Simulation summary

Measurements on SiO2 (amorphous) find an ionisation energy of 9.4 eV. At the PBE0@PBE level, the (100) surface of stishovite (SiO2) (P42/mnm) (4.2 Å film) shows an ionisation energy of 10.67 eV.
According to PET-OMat-S (machine-learned potential), RuCoSi$_{2}$ (100) (P2$_{1}$, monoclinic) (film thickness 13.7 Å) has a surface energy γ of 2.41 J/m^2.
At the GGA-PBE level, ordered NiGe$_{0.5}$Si$_{0.5}$ (110) (Pmm2, orthorhombic) (film thickness 4.5 Å) (remark: doubtful: it includes the strain energy of another functional's geometry) shows a surface energy γ of 0.92 J/m^2.
According to PBE+D3(BJ), a neutral I vacancy (2-fold site) in LiAuI4 (P21/c) (24-atom cell) has a total spin moment m$_{s}$ of the cell of 1.003 μB and a max. atomic spin moment m$_{s}$ of 0.228 μB.
At the PBE+D3(BJ) level, Zr$_{2}$AlAsTe$_{2}$ (P$\bar{4}$m2, tetragonal) shows a bulk modulus K of 95 GPa.
Measurements on AlN (P63mc) find an ionisation energy of 9.5 eV (air-exposed epitaxial film, unchanged after sputter and anneal, synchrotron ARUPS). According to GGA-PBEsol, 3C-aluminum nitride (110) (film thickness 6.2 Å) has an ionisation energy of 5.80 eV.
At the PBE+D3(BJ) level, a neutral Se monovacancy (VSe) (next to 3 Ga) in ordered In$_{0.5}$Ga$_{0.5}$Se$_{0.5}$Te$_{0.5}$ (P3m1, trigonal) (supercell of 32 atoms) shows an average outward displacement of the defect's nearest neighbors of 0.509 Å and a greatest distance moved by any host atom of 0.933 Å.
According to GGA-PBEsol, HfVSi (P4/nmm, tetragonal) has a formation energy of -0.77 eV atom⁻¹.
At the GGA-PBE level, ordered Al$_{0.5}$In$_{0.25}$Ga$_{0.25}$N (Pm, monoclinic) shows a transverse sound velocity v$_{t}$ of the polycrystalline aggregate of 4.289 km s⁻¹ and a Debye temperature from elastic constants of 617.7 K.
When MoO3 (Pnma) is measured, the ionisation energy is 9.5 eV. According to rev-vdW-DF2, a sheet of MoO3-II (P21/m) (2 layers) has an ionisation energy of 8.67 eV.
At the HSE06+D3(BJ)-ATM level, vanadium substituting for Ti (site 1 of 2) in ordered Hf$_{0.25}$Ti$_{0.75}$O$_{2}$ (Immm, orthorhombic) (1 out of 9) (remark: doubtful: the run may have ended in a false, metastable or unconverged electronic or spin state) shows a calculated largest energy gap near the Fermi level of 1.287 eV, a calculated gap between the highest occupied and lowest unoccupied levels of 0.198 eV and a max. atomic spin moment m$_{s}$ of 0.847 μB.
At the GGA-PBEsol level, CoPdNi (11$\bar{2}$0) (P3m1, trigonal) (film thickness 3.9 Å) shows a surface energy γ of 2.24 J/m^2.
At the r²SCAN+D3(BJ) level, a two-dimensional (2D) nanosheet of ordered AlSe$_{0.5}$S$_{0.5}$ (R3m, rhombohedral) (3-layer stack) shows a conduction band minimum below the vacuum level of 4.09 eV.
At the BLYP+D3 level, ordered ZnS$_{0.5}$Se$_{0.5}$ (11$\bar{2}$0) (P3m1, trigonal) (film thickness 5.8 Å) (remark: doubtful: it includes the strain energy of another functional's geometry) shows a surface energy γ of 0.80 J/m^2.
At the PET-OMAD-S (machine-learned potential) level, TiTaSi$_{4}$ (F222, orthorhombic) shows a cell volume per atom of 14.1 Å3/atom.
According to r²SCAN+rVV10, ordered Sn$_{0.5}$Ge$_{0.5}$SSe (Pm, monoclinic) (remark: doubtful: it includes the strain energy of another functional's geometry) has a formation energy of -0.35 eV atom⁻¹.
According to PBE0@PBE, SnSi$_{2}$Ge$_{3}$ (100) (I$\bar{4}$m2, tetragonal) (4.1 Å slab, dangling bonds saturated with H) has a calculated band gap E$_{g}$ of 2.85 eV.
At the LDA level, the (100) surface of In3P2Sb (I-4m2) (4.3 Å film) shows an ionisation energy of 4.92 eV.
At the PBE+D3(BJ) level, S substituting for Se (SSe) (site 3 of 3) in ordered HfSe$_{1.5}$Te$_{0.5}$ (P3m1, trigonal) (1 out of 12) shows a mean density of states in a window of roughly ±0.4 eV centred on E$_{F}$ of 0.174 states/eV per atom.
At the GGA-PBEsol level, ThRu$_{2}$ (I4$_{1}$/amd, tetragonal) ((001) biaxial strain, ε$_{∥}$ = +1%) shows a lattice parameter a of 5.406 Å and a unit cell dimension c of 7.432 Å.
At the r²SCAN level, Co substituting for Fe (CoFe) in FeNi$_{2}$ (I4/mmm, tetragonal) (20% Co-doped) shows a mean density of states in a window of roughly ±0.4 eV centred on E$_{F}$ of 0.730 states/eV per atom, a spin polarization ratio near the Fermi energy of -61.23 %, a total spin moment m$_{s}$ of the cell of 19.89 μB and a max. atomic spin moment m$_{s}$ of 2.924 μB.
According to PET-OMat-S (machine-learned potential), Rb2SnBr3Cl3 (Fmm2) has a formation energy of -1.51 eV atom⁻¹.
At the GGA-PBEsol level, LiGaTe2 (R3m) shows a lattice parameter a of 4.340 Å and a unit cell dimension c of 21.42 Å.
According to SevenNet-l3i5 (machine-learned potential), Ba$_{2}$CaPbZr$_{4}$O$_{12}$ (I4/mmm, tetragonal) has a Γ-point frequency of the computational cell's topmost phonon branch of 812.0 cm⁻¹.